Computed values

Compound & Space group & System & Method & Remark & Heat of formation [eV per atom] \\
\hline
Bi2Sb2SeTe5 & Pm & - & rev-vdW-DF2 & - & -0.20 \\
alpha-cristobalite-like CO2 & P41212 & - & PBEsol & - & -0.96 \\
rhombohedral Sn₃Si₄Ge & No. 146 & - & optB86b-vdW & doubtful: it includes the strain energy of another functional's geometry & 0.26 \\
BiSbSTe2 & Cm & - & PBEsol & - & -0.20 \\
Al4P3Sb & Amm2 & - & PET-MAD-S 1.6 (machine-learned potential) & - & -0.54 \\
monoclinic ReMoS₄ & No. 12 & ultrathin sheet, thickness 1 layer & PET-OMat-S (machine-learned potential) & doubtful: it includes the strain energy of another functional's geometry & -0.63 \\
monoclinic Pt₈Ge₃Si₅ & No. 8 & - & PBEsol & - & -0.64 \\
monoclinic AlCuAg & No. 12 & - & PET-OMat-S (machine-learned potential) & - & -0.06 \\
tetragonal Pd₂CaAs₂ & No. 139 & - & r2SCAN & - & -0.81 \\
trigonal Zn₆SeTe₅ & No. 156 & - & PBEsol & - & -0.42 \\
Sn3SiO8 & P2/m & - & BLYP & doubtful: it includes the strain energy of another functional's geometry & -1.74 \\
orthorhombic GeAsSe & No. 52 & ultrathin sheet, thickness 1 layer & r2SCAN+rVV10 & doubtful: it includes the strain energy of another functional's geometry & -0.12 \\
L12 Ir₃Sc & No. 221 & - & PBEsol & - & -0.59 \\
monoclinic TiZrN₂O & No. 9 & - & SevenNet-l3i5 (machine-learned potential) & - & -1.96 \\
Pb2Ge2SSe2Te & - & sheet & r2SCAN & doubtful: it includes the strain energy of another functional's geometry & -0.25 \\
monoclinic Cd₄ZnMg₃S₈ & No. 6 & - & LDA & - & -1.01 \\
monoclinic KSbSe₂ & No. 13 & - & SCAN & doubtful: it includes the strain energy of another functional's geometry & -0.76 \\
Al3InP2Sb2 & Fmm2 & - & PET-MAD-S 1.6 (machine-learned potential) & - & -0.37 \\
Zn3Sn & Pmmn & - & PBE & - & 0.08 \\
orthorhombic InNi₂YLu & No. 38 & - & PBEsol & - & -0.56 \\
monoclinic SnSi₅Ge₅C & No. 8 & - & PBE & - & 0.16 \\
monoclinic Ge₄S₂TeSe & No. 6 & - & optB86b-vdW & - & -0.29 \\
tetragonal CuCa₂O₂Br₂ & No. 139 & - & MACE-MPA-0 (machine-learned potential) & doubtful: it includes the strain energy of another functional's geometry & -2.05 \\
monoclinic GeSnSi₂O₈ & No. 10 & - & optB86b-vdW & - & -2.27 \\